Computed values

Q: What does HSE06 hybrid DFT give for SnB4S7 (space group Pmn21, no. 31)?
A: The κ_L along the highest-κ_L direction (BTE, HSE06, 300 K) is 5.62 W/(m·K).

Task: estimate the r2SCAN meta-GGA result for ZnGa2SnN4 (space group P-42m, no. 111).
Answer: computed bandgap energy 1.0 eV

Task: estimate the r2SCAN meta-GGA result for MgGe3P2 (space group I-4m2, no. 119).
Answer: total magnetic moment per atom 0.0 Bohr magnetons per atom

Task: estimate the r2SCAN meta-GGA result for Ba4GaAl5WO16 (space group I-4m2, no. 119).
Answer: calculated density 4.32 g/cm^3, energy relative to the most stable decomposition products 16 meV per atom and atomization energy per atom 6.14 eV/atom

Task: estimate the r²SCAN+rVV10 result for CsPb2F6 (space group Fm-3m, no. 225).
Answer: current spin polarization P (majority minus minority) 0.00 %, square root of the Fermi-surface average of v_F² 6.25 10⁵ m/s, smallest principal plasma frequency 2.77 eV, product of bulk resistivity and electron mean free path 40.4 10⁻¹⁶ Ω m², ρ × λ (best axis) 40.4 10⁻¹⁶ Ω m² and resistivity–mean free path product along the least favorable axis 40.4 10⁻¹⁶ Ω m²

Q: What does r²SCAN with independent particles and HSE06's gap, where absorption reaches 1 per μm give for Y3Zr9Pt9Au3Sb16 (space group P1, no. 1) (remark: by direct transitions alone, 0.33 eV above the indirect gap)?
A: The threshold energy hν for an absorption coefficient of 1 per micron is 1.23 eV.

Task: estimate the r2SCAN meta-GGA result for SrNiH3 (space group Cmcm, no. 63).
Answer: highest magnetic moment on any atom 0.38 Bohr magnetons, volume magnetization μ_0M 0.00 T and energetic preference for ferromagnetism over the lowest-lying alternative ordering -23 meV per magnetic atom

Task: estimate the Boltzmann equation in PET-MAD, on a structure that the potential relaxed and DFT didn't result for La2Zr2O7 (space group Fd-3m, no. 227) (temperature: 300).
Answer: off-diagonal fraction κ_OD/κ_L at 300 K (phonon Boltzmann transport, MLFF) 30.63 %, four-phonon scattering fraction for heat-carrying phonons at 300 K (BTE, MLIP) 17.4 %, κ-weighted median phonon MFP (MLIP, BTE, 300 K) 4.7 nm, lattice thermal conductivity along the a axis at 300 K from the Boltzmann transport equation with a machine learning interatomic potential 1.97 W/(m·K), κ_lat along the b axis at 300 K from the phonon Boltzmann equation with a machine-learned potential 1.97 W/(m·K) and lattice contribution to the c-axis thermal conductivity at 300 K from Boltzmann transport theory with a machine learning potential (MLP) 1.97 W/(m·K)
In experiments on La2Zr2O7 (Fd-3m), the thermal conductivity is 1.6 W/(m K) (pyrochlore, approximate) and the thermal conductivity is 1.56 W/(m K) (pyrochlore).

Q: What does r²SCAN with the gap of HSE06, with independent particles give for Zr3TaO3NS4 (space group P21, no. 4)?
A: The maximum principal index of refraction at λ = 532 nm is 2.96.

Q: What does DD-RSH-CAM with spin-orbit coupling give for Al2Ti2SnSi2O13 (space group P312, no. 149)?
A: The computed DD-RSH-CAM minimum direct gap minus fundamental gap is 0.07 eV.

Q: What does r²SCAN+rVV10 give for an ordered In0.5Al0.5P(211) slab (space group I-42d, no. 122)?
A: The specific surface energy is 1.2 J/m².

Q: What does r2SCAN meta-GGA give for Li9Al10O19 (space group R3, no. 146)?
A: The total magnetic moment per atom is 0.0 Bohr magnetons per atom.

Q: What does HSE06 hybrid DFT give for Cu3TaSe2S2 (space group Cmm2, no. 35)?
A: The computed smallest direct gap is 3.14 eV.

Q: What does ensemble Monte Carlo (on r²SCAN's valleys corrected by HSE06) give for BeSiSe3 (space group Cc) (bands: hse06, direction: fastest, kelvin: 300, field: 100, length: 50) (remark: with couplings borrowed from higher states)?
A: The maximum of the electron velocity–field curve is 0.81 10⁷ cm/s, the field required for 90% of maximum electron velocity is 290 kV/cm, the (v_peak − v_d(2E_peak))/v_peak for electrons is 10 %, the electron v_d (100 kV/cm) is 0.43 10⁷ cm/s, the ensemble-averaged electron energy at a field strength of 100 kV/cm is 0.050 eV and the average electron velocity over the first 50 nm at 100 kV/cm is 0.42 10⁷ cm/s.

Q: What does r2SCAN meta-GGA give for SrLaOs2Ir2Si4 (space group P4mm, no. 99)?
A: The calculated density is 10.32 g/cm^3, the energy relative to the most stable decomposition products is 98 meV per atom, the atomization energy per atom is 6.24 eV/atom and the D(E_F) is 0.55 per eV per atom.

Task: estimate the r²SCAN+rVV10 result for GeOsSe (space group Pmn21, no. 31).
Answer: calculated density 10.92 g/cm^3, energy relative to the most stable decomposition products 1 meV per atom and atomization energy per atom 5.30 eV/atom

Task: estimate the r2SCAN meta-GGA result for β-Bi2O3.
Answer: formation energy from the elements -1.3 eV/atom
Measurements on Bi2O3 (monoclinic, P21/c) find a formation enthalpy of -574 kJ/mol (298 K).

Task: estimate the r2SCAN meta-GGA result for an YTa2N4(131) slab (space group Cmcm, no. 63).
Answer: specific surface energy 1.7 J/m²

Q: What does r2SCAN meta-GGA give for a Dy3PbB(110) slab (space group Pm-3m, no. 221)?
A: The E_vac − E_F is 2.4 eV.

Task: estimate the r2SCAN meta-GGA result for Fe2Co3Al (space group P4/mmm, no. 123).
Answer: highest magnetic moment on any atom 3.04 Bohr magnetons, volume magnetization μ_0M 1.71 T, absolute value of the spin polarization at E_F 66 % and energetic preference for ferromagnetism over the lowest-lying alternative ordering 14 meV per magnetic atom

Q: What does HSEsol give for Mg2TaCu3As4 (space group P-42m, no. 111)?
A: The formation energy from the elements is -0.4 eV/atom.

Task: estimate the r2SCAN meta-GGA result for a NaScTi7O16(001) slab (space group Pmm2, no. 25).
Answer: specific surface energy 0.1 J/m²

Task: estimate the r²SCAN+rVV10 result for AgRh2Ir3Sb4Te2Se6 (space group P-3, no. 147).
Answer: volume per atom 21 Å³ per atom

Q: What does r2SCAN meta-GGA give for a skutterudite CoSb3(110) slab (nonmagnetic calculation) (remark: may be polar)?
A: The specific surface energy is 1.0 J/m².